DFT results

With PBEsol, we obtain for monoclinic Pd5PtTe4 [No. 5] a shear modulus μ of 36 GPa and a Young's modulus E of 96 GPa. With PBE0, we obtain for triclinic Ba3PbBi4O12 [No. 1] a calculated smallest valence-to-conduction band separation at the same k-point of 2.68 eV, a ρ_calc of 8.33 g/cm3 and an energy above the lowest-energy combination of other phases of 27 meV atom⁻¹. Calculations on HfV2N3 [Immm] (no spin) with r2SCAN yield an atomic volume of 9.8 A^3/atom. With r²SCAN+rVV10, we obtain for triclinic V2O5·3H2O [No. 1] an atomic volume of 10.2 A^3/atom.